Simulation summary

According to DFT (r2SCAN), interstitial Mg in Ca4Pd3Cu [Pmm2] has a Δμ_tot of the cell upon incorporation of a single Mg atom of 0.00 μB.
At the DFT (r2SCAN) level, A15 IrMo₃ shows a volumetric mass density of 13.01 g/cm3, an E_coh per atom of 6.10 eV atom⁻¹ and a N(EF) of 1.099 per eV per atom.
At the DFT (r2SCAN) level, the point defect Fᵢ in monoclinic Mg₂As₂O₇·2H₂O [No. 14] (remark: may include the filling of a band) shows a F–host binding energy for a single guest atom of 0.05 eV.
At the hybrid DFT (HSE06) level, fluorite calcium fluoride shows a computed band gap Eg of 9.45 eV. As measured, it has a band gap of 12.0 eV (298 K).
According to hybrid DFT (HSE06), rhombohedral Hf₇Ba₂O₁₆ [No. 148] has a computed lowest direct bandgap of 5.94 eV, a computed Eg (with SOC) of 5.73 eV, a volumetric mass density of 9.15 g/cm3 and a formation energy ΔEcp relative to the most competing phases of 38 meV per atom.
At the r²SCAN+rVV10, against HSE06's band edges level, the point defect As_Se in tetragonal CdMgSe₂ [No. 115] shows a donor level below the CBM of 2.15 eV, an acceptor ionisation energy (EA − EV) of 1.04 eV, an energy separation between the deepest defect level and the nearest band edge of 1.04 eV, a photon energy ħω_max at the maximum of the defect emission band of 1.02 eV and a classical capture barrier height in the configuration coordinate diagram of 0.60 eV.
According to DFT (r2SCAN), rhombohedral Nb₁₅Ba₂₄TeO₆₄ [No. 160] (remark: the magnetic order is undecided) has a maximum atomic magnetic moment μ_max of 0.21 μB and a μ0M of 0.01 T.
According to DFT (r2SCAN), an isolated As solute atom in monoclinic Ti₄GeSi₃ [No. 11] has an arsenic heat of solution of -0.15 eV, an enthalpy of solution of As at saturation of 0.65 eV and an As solute misfit volume ΔV of -0.3 Å^3.
At the DFT (r2SCAN) level, a (112)-oriented orthorhombic AlZr₂Si₂ surface [No. 71] shows a vacuum work function of 4.22 eV.
According to DFT (r2SCAN), a (112)-oriented triclinic Ni₇Li₅O₁₂ surface [No. 1] has an adsorption energy of intact H₂ (r²SCAN) of -0.11 eV.
According to r²SCANh, triclinic Mo₆Zn₇O₂₄ [No. 2] has a net spin moment of 0.00 μB/atom.
According to DFT (PBEsol), tetragonal Ir₁₆FeHf₁₅La₈ [No. 115] (remark: the magnetic order is undecided) has a net spin moment of 0.04 μB/atom.
At the DFT (r2SCAN) level, monoclinic SrMo₂O₁₂As₂ [No. 14] shows a net spin moment of 0.00 μB/atom.
According to the study of adsorption in HSE06 (starting from r²SCAN+rVV10's structures), a (101)-oriented paraelectric antimony sulfoiodide surface has an adsorption energy E_ads of CO calculated with the HSE06 hybrid functional of -0.07 eV.
At the DFT (r2SCAN) level, tetragonal Ta₂LaGe₂ [No. 139] shows a modulus of elasticity in shear of 61 GPa and an elastic modulus (E) of 158 GPa.
According to DFT (r2SCAN), rhombohedral Co₄NaO₈ [No. 166] has a formation energy of -1.27 eV atom⁻¹.